First-principles data

At the r2SCAN on r2SCAN+rVV10 geometries level, a C atom (in C12H14Hf; bonded to 3 H and C; one of 2 alike) of the adsorbed product of the step O-H* + O-Hf(MeCp)2(OMe)* → (O)2Hf(MeCp)2* + MeOH (earlier: Hf(MeCp)2Me(OMe) binds at O-H and loses Me as CH4) on amorphous SiO₂ with 4.1 OH groups/nm² (adsorbed at a surface density of 0.69 × 10¹⁴ per cm²) (remark: one small patch, and a learned potential made the glass; the surface is metastable, as it has a lower form; the product may have lower forms) shows a ground-state q_Bader(C) of 0.13 e, a Bader charge of C with the core hole (hole charge included) of -1.11 e and an adsorbate Bader electron gain in the core-hole state (overstates charge transfer) of 0.08.